Task: estimate the r2SCAN result for ZnSe (zinc monoselenide) (F-43m, cubic) ([111] tensile deformation with full transverse and shear relaxation).
Answer: strain energy at 13.6% tensile strain 115.9 meV atom⁻¹, strain energy at 15% tensile strain 135.5 meV atom⁻¹ and strain energy at 17.5% tensile strain 167.9 meV atom⁻¹

Q: What does PBEsol give for Co (cobalt metal) (Fm-3m, cubic) ([110] tensile deformation with full transverse and shear relaxation)?
A: The strain energy at 1% tensile strain is 1.1 meV atom⁻¹, the strain energy at 2.5% tensile strain is 6.0 meV atom⁻¹ and the strain energy at 5% tensile strain is 20.8 meV atom⁻¹.

Q: What does r2SCAN give for VC (vanadium(IV) carbide) (Fm-3m, cubic) ([100] tensile deformation with full transverse and shear relaxation)?
A: The strain energy at 1% tensile strain is 1.6 meV atom⁻¹ and the strain energy at 2.5% tensile strain is 9.6 meV atom⁻¹.

Q: What does r2SCAN give for an ordered alloy with Hf substituting for 1 of 16 Ru atoms in Ru (elemental ruthenium) (P6_3/mmc, hexagonal) (P-6m2 Ru15Hf cell, zero net charge, [0001] tensile loading, transverse and shear stresses relaxed) (remark: run without spin, though a magnetic state lies lower at the highest stress)?
A: The strain energy at 1% tensile strain is 2.1 meV atom⁻¹, the strain energy at 2.5% tensile strain is 12.9 meV atom⁻¹, the strain energy at 5% tensile strain is 48.7 meV atom⁻¹, the strain energy at 7.5% tensile strain is 103.0 meV atom⁻¹, the strain energy at 10% tensile strain is 170.2 meV atom⁻¹ and the strain energy at 12.5% tensile strain is 241.0 meV atom⁻¹.

Task: estimate the r2SCAN result for ZnS (zinc monosulfide) (F-43m, cubic) ([111] tensile deformation with full transverse and shear relaxation).
Answer: strain energy at 13.8% tensile strain 126.3 meV atom⁻¹, strain energy at 15% tensile strain 145.4 meV atom⁻¹ and strain energy at 17.5% tensile strain 180.6 meV atom⁻¹

Task: estimate the r2SCAN result for CoAl (cobalt monoaluminide) (Pm-3m, cubic) (under uniaxial strain perpendicular to (111), in-plane lattice parameters fixed) (remark: run without spin, though a magnetic state lies lower at the highest stress).
Answer: strain energy at 36% tensile strain 743.6 meV atom⁻¹

Q: What does r2SCAN give for Pd2Si (dipalladium silicide) (P-62m, hexagonal) (Fe2P-type phase, under pure shear stress on (01-10) along [0001]) (remark: past the first instability in r2SCAN)?
A: The E_strain at shear strain γ = 10.5% is 48.3 meV atom⁻¹, the E_strain at shear strain γ = 14% is 82.8 meV atom⁻¹, the E_strain at shear strain γ = 15.8% is 103.1 meV atom⁻¹, the E_strain at shear strain γ = 16.7% is 114.3 meV atom⁻¹, the E_strain at shear strain γ = 17.5% is 125.8 meV atom⁻¹ and the E_strain at shear strain γ = 17.9% is 127.4 meV atom⁻¹.

Q: What does r2SCAN give for Si3N4 (trisilicon tetranitride) (P31c, trigonal) (α-Si3N4-type, uniaxial tension along [0001], other stresses relaxed)?
A: The strain energy at 30% tensile strain is 763.1 meV atom⁻¹.